DFT results

| Formula | Symmetry | System | Method | Remark | Result |
|---|---|---|---|---|---|
| amorphous InGaZnO4 | - | Ga atom (bonded to 4 O; 3.81 Å from the defect) at an O vacancy holding two H (charge 0; as two H on metals; the missing O was bonded to 1 Ga and 2 Zn; nearest metals Zn at 1.5 Å, Zn at 2.7 Å, Zn at 2.8 Å, Zn at 3.5 Å and Ga at 3.5 Å) | r²SCAN | such values missed their lab check; a learned potential made the glass; the structure isn't a minimum in HSE06; includes a lasting rearrangement of the glass | nuclear quadrupole coupling constant C_Q of ⁷¹Ga 14.2 MHz; electric field gradient asymmetry parameter 0.47 |
| gas-phase dissociative ionization e⁻ + ZnEt(SMe) → Zn(SMe)⁺ + C2H5 + 2 e⁻ | - | - | B2GP-PLYP-D3(BJ)//ωB97X-D3(BJ) | not checked against measurements | thermodynamic threshold energy at 0 K 10.52 eV |
| bare Ir(111) versus amorphous SiO2 with 4.1 OH per nm² | - | initial uptake of tricarbonyl(trimethylenemethane)ruthenium with no inhibitor, precursor at 10 Pa | transition-state theory on r2SCAN+rVV10 (no better than guessing on published processes) | this method missed its lab check on sticking probabilities; first steps on ideal surfaces, not a film's selectivity; one patch of a glass that a learned potential made; the reference surface relaxed to a lower form; the slab has a lower form; this approach missed its lab check on selectivity; uptake on Ir(111) may be too high | lg of the substrate-to-substrate uptake rate ratio, Ir(111) divided by SiO2, T = 150 °C 7.6 |
| Si dangling bond backed by two O and one Si near the SiO2/Si(111) interface | - | 1.4 Å into the amorphous SiO2 from interface 1, total charge +1, reaction: Si-H + H on an anion → bare Si + H2 | r²SCAN | one path at one site in one model; the same calculation in HSE06 missed its lab check | energy of the transition state relative to the final state 0.51 eV |
| bare (001) surface of C54-TiSi2 | - | Si atom (in H7NSi3; bonded to 2 H and N, and to Ti of the surface) of reacted trisilylamine (split into H8NSi3 (on Si and Ti) and H (on Si and Ti)), coverage 0.64 per nm² | r2SCAN ΔSCF on r2SCAN+rVV10 geometries | not checked against measurements; the thin slab distorts; the surface is metastable, as it has a lower form; other products may be lower | chemical shift of the silicon 2p3/2 binding energy relative to silicon bound to 3 H and N in SiH3(NSi2H6) vapour, after adding the work function that the surface has before adsorption -3.48 eV; initial-state part of the Si 2p3/2 shift (relative to Si bonded to 3 H and N in gaseous SiH3(NSi2H6), after adding the adsorbate-free surface's work function) -0.40 eV; final-state (screening) part of the Si 2p3/2 shift (relative to Si bonded to 3 H and N in gaseous SiH3(NSi2H6), after adding the adsorbate-free surface's work function) -3.08 eV |
| reaction of AlH(CH3)2 with SiH4 to form AlH(SiH3)(CH3) and CH4 in the gas phase | - | - | transition-state theory with Eckart tunneling on ωB97M-V//ωB97X-D3(BJ) | not checked against measurements | log₁₀[k∞(100 °C)/(cm³ molec⁻¹ s⁻¹)] -31.8; log₁₀[k∞(200 °C)/(cm³ molec⁻¹ s⁻¹)] -27.9; log₁₀[k∞(300 °C)/(cm³ molec⁻¹ s⁻¹)] -25.2; log₁₀[k∞(400 °C)/(cm³ molec⁻¹ s⁻¹)] -23.2 |
| TiO2 (amorphous) | - | reaction Ti-O + H2O → Ti-OH + H-O of one molecule with one Ti-O bond, at one 1.88 Å bond picked for a low transition state, with the attacked Ti bonded to 5 O, and the leaving O to 3 Ti at angles of 101° and 127° to the bond, at the transition state | r2SCAN+rVV10 | a learned potential made the glass; other bonds change too; the attacked bond doesn't fully break | Bader charge on Ti at the site of attack 2.31 e; Bader charge on the leaving O atom -1.26 e; net Bader charge on the reacting molecule's O -1.29 e; Bader charge of the transferred hydrogen 0.64 e |
| α-cristobalite SiO2(101) with a single-silanol density of 4.9 nm⁻² | - | band of the Mo-Cl stretch of Cl bonded to Mo (mixed with the skeletal bend at Mo bonded to three Cl and two O; one mode per cell) at the reacting site after the step O-MoCl4* + H2O → O-MoCl3(OH)* + HCl (earlier: MoCl5 binds at O-H and loses Cl as HCl), 1.6 nm² cell | GGA-PBEsol | not checked against measurements; the product may have lower forms; less sure, as it couples to atoms that were held | IR intensity per cell from the dynamic dipole normal to the surface 28 km/mol |
| gaseous tetramethoxotin (Sn(OMe)4) | - | C atom (bonded to 3 H and O; one of 4 alike), isolated molecule | r2SCAN+rVV10 | - | interatomic distance between bonded C and H atoms 1.09 Å; interatomic distance between bonded C and O atoms 1.43 Å |
| a-Si3N4 slab terminated by NH2 (4.3 nm⁻²) and NH (4.3 nm⁻²) | - | reaction [C2H3O2]* + WF6 → F* + [C2H3O2]WF5 at a full inhibitor layer of acetic acid (bound by AcOH + NH2* → C2H3O2* + NH3; 4.3 per nm²), less one molecule per cell,, 1.16 nm² cell | optB88-vdW//r2SCAN+rVV10 | not checked against measurements; a higher saddle may lie on the way; an unconfirmed saddle; its edge-sharing tetrahedra may be unusually reactive; one patch of a glass that a learned potential made; the slab has a lower form | apparent barrier (transition state vs. separated reactants) 0.84 eV; activation barrier from the adsorbed state 1.57 eV |
| CH3NH2 adsorbed on Al-terminated theta-CuAl2(001) | - | - | rev-vdW-DF2 | this method missed its lab check on binding energies | adsorption free energy in the harmonic approximation at 200 °C and 10 Pa 0.13 eV; adsorption free energy in the harmonic approximation at 300 °C and 10 Pa 0.37 eV; adsorption free energy in the harmonic approximation at 400 °C and 10 Pa 0.61 eV |
| Si(001) 2×1 surface, H-terminated away from the reaction site, with one Sb atom immediately beneath the site | - | reaction Cl* + H* → HCl(g) (recombinative desorption) at neighbouring atoms of two dimers in one row (Si-Cl and Si-H), 2.36 nm² cell | r2SCAN+rVV10 | this method missed its lab check on barriers | forward activation energy 1.97 eV; reverse activation barrier measured from the adsorbed final state 0.00 eV |
| hydroxylated (-111) face of monoclinic-phase ZrO2 bearing 4.5 bridging OH groups per square nanometer | - | Zr atom (in C6H17N2OZr; bonded to 2 N and O, and to 2 O of the surface) of the adsorbed product of the step O-Zr(NEtMe)3* + H2O → O-Zr(NEtMe)2(OH)* + HNEtMe (earlier: Zr(NEtMe)4 binds at O-H and loses NEtMe as HNEtMe), coverage 0.75 per nm² | HSE06 ΔSCF on r2SCAN+rVV10 geometries | its lab check passed, but had no case like this; the product may have lower forms; less sure for a transition metal in a compound | XPS chemical shift of Zr 3d5/2 from the substrate component -0.53 eV |
| TiN | Fm-3m | Ar_i, most stable site, Ar taken from Ar gas | RPBE on rescaled r2SCAN geometries | not checked against measurements; the small cell strains the interstitial, raising its energy | heat of solution without zero-point correction 14.23 eV; energy of solution corrected for zero-point vibrations using r2SCAN frequencies 14.29 eV |
| C | Fd-3m | (Al_C–B_C) defect complex, in its lowest form at each charge | HSE | - | V_rel (q = -1, EF = VBM) 11.4 Å3; relaxation volume in charge state -1 with the Fermi level at the conduction band minimum 10.5 Å3; strain derivative of the defect formation energy, dE_f/dε, for biaxial tension in the (001) plane, q = -1, EF at the VBM -589 meV/%; lowest slope of formation energy vs. tensile strain among defect orientations, uniaxial stress along [110], charge -1, Fermi level at the valence band maximum -333 meV/%; strain coefficient of the formation energy (tension positive) for uniaxial loading along [110] with free lateral relaxation, most positive over orientations, charge -1, Fermi level at EV -250 meV/% |
| the gas-phase reaction BMe2(SiH3) → BMe(SiH3) + Me | - | - | PBE0-D3(BJ) | - | interatomic distance from boron to the carbon atom of the leaving ligand in the reactant 1.560 Å; overall Wiberg-Mayer bond order between the leaving ligand and the rest of the complex 1.07; k_rel (relaxed force constant) of the bond undergoing dissociation 369 N/m; net charge on the dissociating ligand in the undissociated reactant from Bader analysis -0.66 e; De (frozen fragment geometries) 479 kJ mol⁻¹ |
| gas-phase dissociation MoCpMe2 → MoCpMe + CH3 | - | - | PBE0-D3(BJ)//ωB97X-D3(BJ) | not checked against measurements; a ground state's spin is unsure | bond dissociation energy at 0 K 2.33 eV |
| gaseous WCl2(OH) | - | name: dichloro(hydroxo)tungsten | ωB97M-V without VV10//ωB97X-D3(BJ) | not checked against measurements | rotationally averaged electronic polarisability in the static limit 11.0 Å3 |
| gaseous InCl2Br⁺ | - | doublet, cation of: bromodichloroindium | ωB97X-D3(BJ) | - | center-to-ligand d_min(In–Cl) 2.215 Å; largest In–Cl separation between centre and ligand 2.311 Å; In–Br separation 2.528 Å; narrowest Br–In–Cl angle 73 deg; largest ∠Br–In–Cl 138 deg; Cl–In–Cl angle 150 deg |
| clean W(110) | - | NH3 adsorbed on a full inhibitor layer of butanethiol (bound by BuSH → C4H9* + S* + ½ H2; 2.7 per nm²), 1.48 nm² cell | RPBE//r2SCAN+rVV10 | r2SCAN+rVV10 missed its lab check on layers' densities and losses; includes a rearrangement of the surface | energy change on adsorption of the intact molecule (negative if bound) 0.29 eV |
| gas-phase electron-impact dissociative ionization AlH(NiPr2) + e⁻ → H⁺ + Al(NiPr2) + 2e⁻ | - | - | B2GP-PLYP-D3(BJ)//ωB97X-D3(BJ) | not checked against measurements | thermodynamic threshold energy at 0 K 15.30 eV |
| V_Ni in a-Ni50Zr50 | - | mean over sites | RPBE on r2SCAN geometries | not checked against measurements; a learned potential made the glass; only 2 sites gave a value; sites were chosen for an easy hop of the host's atom | Ni–vacancy exchange barrier for a neighbouring Ni atom 0.40 eV |
| monoclinic ZrO2(010) between TiN(001) electrodes with 5.5 more O per nm² | - | Ti atom (bonded to 5 N at 1.96 to 2.16 Å and 1 O at 2.16 Å; bonded to the added O; 2.2 Å into the electrode from the electrode's outer plane) at O on N's site (4.3 Å into the electrode from the electrode's outer plane) in a stack | r²SCAN | one small model of the interface | Bader partial charge q of titanium (ground state) 1.93 e |
| theta-Al2O3 | C2/m | vacancy of Al, charge -1, spin 1, on the Al site with 4 O at a mean 1.77 Å, about C2h symmetry, nucleus: Al with 4 O at 1.75 to 1.80 Å, 3.12 Å from the atom with the most spin, mean of 4 alike | HSE | - | ²⁷Al quadrupolar coupling constant 5.85 MHz; asymmetry parameter η 0.44; Voronoi spin population of the atom -0.001 electrons |